Computed values

GGA-PBEsol predicts that the (10-11) face of D019 AlTi3 (film thickness 16.8 Å) has a work function φ of 4.03 eV.

r²SCAN predicts that a (100) film of MgScZr (about 8 Å thick, with Li for the outermost Mg) has a work function φ of 3.09 eV.

HISS gives the (110) face of NbFr2Br6 (Fm-3m, cubic) (film thickness 15.2 Å) a work function φ of 4.71 eV.

HSE06 predicts that a (100) film of MoWTa (thickness ≈ 13 Å) has a work function φ of 4.20 eV.

MS0 predicts that the (101) face of MoSi2-type AlAu2 (film thickness 6.2 Å) has a work function φ of 4.68 eV.

LDA predicts that the (001) face of CoRh8 (I4/mmm, tetragonal) (film thickness 7.5 Å) (remark: not the ground state) has a work function φ of 5.25 eV.

r2SCAN+D3(BJ) predicts that a sheet of V2Hf3S10 (C2/m, monoclinic) (2 monolayers) has a work function φ of 6.36 eV.

vdW-DF gives the (001) face of CuAg4 (C2/c, monoclinic) (film thickness 9.2 Å) a work function φ of 4.41 eV.

LDA predicts that a sheet of CoMnTe2 (P-4m2, tetragonal) (2 monolayers) (remark: doubtful) has a work function φ of 4.49 eV.

vdW-DF-C09 gives the (100) face of Ga2Nb2Hf (P4/mbm, tetragonal) (film thickness 10.5 Å) a work function φ of 3.74 eV.

r²SCAN gives the (001) face of IrRu5Ti6 (Immm, orthorhombic) (film thickness 19.4 Å) a work function φ of 4.51 eV.

HSE06 gives a (110) film of Al2InNi3 (film thickness ~8 Å, plane indexed on the ordered lattice, Mg replacing the outermost Al atoms) a work function φ of 4.15 eV.

r²SCAN predicts that the (10-10) surface of LaAgAl4Ge2 (R-3m) (3.7 Å film) has a work function φ of 4.30 eV.

GGA-PBEsol gives the (001) face of Ni8W (I4/mmm, tetragonal) (film thickness 7.1 Å) a work function φ of 5.01 eV.

GGA-PBEsol gives a (100) film of GaAg2SrSi (film thickness ~9 Å, plane indexed on the ordered lattice, Pd replacing the outermost Ag atoms) a work function φ of 3.60 eV.

r²SCAN predicts that a (110) film of AuBi (about 10 Å thick, with Pd for the outermost Au) has a work function φ of 4.30 eV.

LDA predicts that the (100) face of Pt7Ti (I4/mmm, tetragonal) (film thickness 7.8 Å) has a work function φ of 5.47 eV.

SG4 gives the (100) face of Sc2Ca2Sb2P (I4/mmm, tetragonal) (film thickness 4.8 Å) a work function φ of 2.85 eV.

r²SCAN predicts that a (010) film of ScHfAu4 (about 9 Å thick ({100} on the underlying tetragonal axes), with Hg for the outermost Au) has a work function φ of 4.09 eV.

HSE06 predicts that the (10-10) face of FeSc6Se2 (P-62m, hexagonal) (film thickness 12.7 Å) has a work function φ of 3.01 eV.

HSEsol predicts that the (11-20) surface of YZrB4 (P6/mmm) (9.6 Å film) has a work function φ of 3.42 eV.

r²SCAN predicts that a (001) film of Pb8Te (about 10 Å thick, with Sn for the outermost Pb) has a work function φ of 4.29 eV.

r²SCAN gives the (100) face of ZrLaSi (P4/nmm, tetragonal) (film thickness 6.4 Å) a work function φ of 3.39 eV.

HSE06 predicts that the (110) face of Al3Co2Ti (P4/mmm, tetragonal) (film thickness 6.0 Å) has a work function φ of 4.36 eV.

MS1 gives O_N in a sheet of ZrNCl (1 out of 8) (remark: doubtful) a work function φ of 3.98 eV.

r2SCAN+SOC gives the (11-20) surface of Hf3ZrC2N2 (R3m) (4.8 Å film) a work function φ of 3.33 eV.

r²SCAN gives the (10-11) surface of LaZn2As2 (P-3m1) (9.7 Å film) a work function φ of 3.26 eV.

r2SCAN+SOC gives the (10-11) surface of MgZr2 (C2/m) (5.5 Å film) a work function φ of 3.52 eV.

GGA-PBEsol gives the (10-11) face of Ni2CoFe2 (R-3m, rhombohedral) (film thickness 6.4 Å) a work function φ of 4.73 eV.

r2SCAN+SOC gives the (100) face of La2NBi (P4/nmm, tetragonal) (film thickness 11.9 Å) a work function φ of 2.66 eV.

GGA-PBEsol predicts that the (100) surface of TiTa2W8 (C2/m) (15.6 Å film) has a work function φ of 4.11 eV.

GGA-PBEsol gives the (110) face of PtRhRu2 (P4mm, tetragonal) (film thickness 5.7 Å) a work function φ of 5.16 eV.